Calculated properties

| Formula | Case | Theory | Remark | Result |
|---|---|---|---|---|
| a C dangling bond (backed by three C, a C on a Si site of the top layer) near the interface of SiO2 on the polar faces of 4H-SiC (model 4) | 0.9 Å into the 4H-SiC from interface 1, the Si face, (0001), of 4H-SiC against SiO2, total charge 0, reaction: among the atoms of C• + NH3, a step that breaks Si-N and forms C-N | LC-ωPBE | one path at one site in one model; not checked against measurements | energy of the initial state relative to the neutral dangling bond alone and NH3 in the gas 0.41 eV |
| threefold-coordinated Si atom with one dangling bond and three Si neighbours, near the interface between Al2O3 and Si(001) | 0.9 Å into the Si from interface 1, the upper (001) face of Si against Al2O3, total charge 0, reaction: Si• + NH3 → Si-NH2 + H | r²SCAN | one path at one site in one model; the bonds that change differ from those named; the released atom ends up bonded, not free; not checked against measurements | energy of the initial state relative to the neutral dangling bond alone and NH3 in the gas -0.30 eV; energy of the transition state relative to the neutral dangling bond alone and NH3 in the gas 1.43 eV |
| a Si dangling bond (backed by three O) near the interface of SiO2 on Si(001) (model 2) | 2.6 Å into the amorphous SiO2 from interface 1, total charge 0, reaction: Si• + NH3 → Si-NH2 + H | LC-ωPBE | one path at one site in one model; the released atom ends up bonded, not free; an end point may not be fully relaxed; not checked against measurements | energy of the initial state relative to the neutral dangling bond alone and NH3 in the gas 0.53 eV |
| near-interface Ga dangling bond with three N back-bonds at SiO2 on both polar faces of GaN | 0.7 Å into the GaN from interface 1, the Ga face, (0001), of GaN against SiO2, total charge 0, reaction: Ga• + NH3 → Ga-NH2 + H | RPBE | one path at one site in one model; the released atom ends up bonded, not free; not checked against measurements | energy of the initial state relative to the neutral dangling bond alone and NH3 in the gas 0.14 eV; energy of the transition state relative to the neutral dangling bond alone and NH3 in the gas 1.44 eV; energy of the final state relative to the neutral dangling bond alone and NH3 in the gas 1.41 eV |
| threefold-coordinated Si atom with one dangling bond and three Si neighbours, near the interface between HfO2 and Si(001) | 0.7 Å into the Si from interface 2, the lower (001) face of Si against HfO2, total charge 0, reaction: Si• + NH3 → Si-NH2 + H | r²SCAN | one path at one site in one model; the released atom ends up bonded, not free; not checked against measurements | energy of the initial state relative to the neutral dangling bond alone and NH3 in the gas -0.73 eV; energy of the final state relative to the neutral dangling bond alone and NH3 in the gas -0.82 eV |
| silicon dangling bond with back bonds to two oxygen atoms and one silicon atom near the interface of SiO2 with Si0.75Ge0.25(110) strained to match the silicon lattice | 1.4 Å into the amorphous SiO2 from interface 1, total charge 0, reaction: Si• + NH3 → Si-NH2 + H | r²SCAN | one path at one site in one model; the released atom ends up bonded, not free; an end point may not be fully relaxed; not checked against measurements | energy of the initial state relative to the neutral dangling bond alone and NH3 in the gas 0.22 eV |
| unsaturated Si bond (backing atoms Ge, Ge, Si) in the vicinity of the boundary between HfO2/SiO2 and Si0.75Ge0.25(001) constrained to the Si in-plane lattice parameter | 0.6 Å into the Si0.75Ge0.25 from interface 4, the lower (001) face of Si0.75Ge0.25 against SiO2, total charge 0, reaction: Si• + NH3 → Si-NH2 + H | RPBE | one path at one site in one model; the bonds that change differ from those named; the released atom ends up bonded, not free; not checked against measurements | energy of the initial state relative to the neutral dangling bond alone and NH3 in the gas 0.69 eV; energy of the transition state relative to the neutral dangling bond alone and NH3 in the gas 1.92 eV; energy of the final state relative to the neutral dangling bond alone and NH3 in the gas 1.51 eV |